DFT results

Ga5Al3Se4S4 (space group P3m1), Sb substituting for S (site 1 of 4), 1 in 12 / PET-OMat-S+D3(BJ) (machine-learned potential) / ΔE_sub: 2.87 eV
TiAl3 (space group Fmmm) / r2SCAN+SOC / N(E) within ~0.4 eV of EF: 0.429 states/eV per atom
Pb1 Sn1 Te2, (112̄0)-oriented slab, slab thickness ca. 9 Å, Miller indices {110} in the underlying cubic lattice, S substitution at the outermost Te positions / DFT-r2SCAN / computed direct gap Eg,dir: 1.073 eV
Ge1 Hf1 Pt1 (space group P6̄2m) / SevenNet-l3i5 (machine-learned potential) / ΔEf: -0.86 eV per atom
Al1 Pd1 (space group P2₁3), arsenic replacing palladium (As_Pd), on 1 of 16 sublattice sites / rVV10 / N(E) within ~0.4 eV of EF: 0.228 states/eV per atom
NiAs-type IrSb(112̄0), thickness t = 8.0 Å / DFT-r2SCAN / E_surf: 1.12 J m-2
La1 Pd1 Si1 Zn2 (space group Imm2) / DFT-HSE06 / N(E) within ~0.4 eV of EF: 0.389 states/eV per atom
YB4 (space group P4/mbm), (101) surface, 3.5 Å film / DFT-PBEsol / N(E) within ~0.2 eV of EF: 0.370 states/eV per atom
Pb3SnS2Se2 (space group Pmm2), As substituting for Se (next to 6 Pb), 1 in 8 / DFT-r2SCAN / ΔE_sub: 1.66 eV
Ag9 Sr3 Zn2 (space group Immm) / DFT (LDA) (remark: doubtful: it includes the strain energy of another functional's geometry) / ΔEf: -0.16 eV per atom
Ni2AuZn (space group P4/mmm) / DFT-PBEsol / cell volume per atom: 12.6 Å3/atom
Ga1 In3 P4 (space group R3m), antimony replacing phosphorus (Sb_P) (site 4 of 8), on 1 of 24 sublattice sites / DFT (LDA) (remark: doubtful: it includes the strain energy of another functional's geometry) / ΔE_sub: 0.70 eV
Ge1 Mg1 N2(110) (space group I4̄2d), thickness t = 8.3 Å / revTPSS (remark: doubtful: it includes the strain energy of another functional's geometry) / E_surf: 1.83 J m-2
Al2 Ga2 In1 P5 (space group Cm), neutral phosphorus-site vacancy (V_P) (next to 1 Al, 1 Ga and 2 In), relative to the pure elements, supercell of 30 atoms / DFT-PBEsol / energy of formation: 2.77 eV
Ga3 Mg1 Ni4 (space group R3̄m), indium replacing gallium (In_Ga) (8-fold site), on 1 of 12 sublattice sites / r2SCAN+SOC / N(E) within ~0.4 eV of EF: 0.474 states/eV per atom
ZrNbGe2Sb2 (space group P4mm), neutral Zr-on-Ge antisite, 24-atom cell, from the pure elements / rev-vdW-DF2 / energy of formation: 1.51 eV
6H-Ba₄Ta₂O₉ (space group P6₃/m), sodium replacing barium (Na_Ba) (site 2 of 3), on 1 of 8 sublattice sites / DFT (LDA) (remark: doubtful: it includes the strain energy of another functional's geometry) / ΔE_sub: 3.79 eV
Hf3 S1 (space group I4̄) / DFT-PBEsol / cell volume per atom: 18.2 Å3/atom
Al3 Pd1 (space group Pnma) / PET-OMAD-S (machine-learned potential) / ΔEf: -0.48 eV per atom
Pd1 Pt1 Sb2(101̄0) (space group P3̄m1), thickness t = 10.7 Å / rev-vdW-DF2 (remark: doubtful: it includes the strain energy of another functional's geometry) / E_surf: 0.85 J m-2
Sn4Ge6S2TeSe7 (space group Pm) / DFT-PBEsol / ΔEf: -0.31 eV per atom
BaCaSn (space group Pnma) / PET-MAD-S 1.6 (machine-learned potential) / cell volume per atom: 38.0 Å3/atom
C2 Hf1 Ti1 (space group R3m), manganese replacing titanium (Mn_Ti) (site 1 of 4), x_Mn = 25% / DFT-r2SCAN / lattice parameter along the a axis: 3.179 Å / c-axis lattice parameter: 61.14 Å / mean dopant–neighbour distance over the 6 closest atoms: 2.136 Å / per-atom volume change ΔV/V0: -1.646 %
Ti2Mo6Al (space group C2/m), (001) surface, 9.6 Å film / v2-sregTM / work function: 3.71 eV